{"formula": "Mn1 Si2 Zr1", "sg": "Pmn2₁", "xc": "r2SCAN", "net magnetization [μ_B/atom]": 0.54}
{"formula": "Ca2 Cu1 Fe1 O4", "sg": "P4/mmm", "xc": "PBE+rVV10L", "net magnetization [μ_B/atom]": 0.41}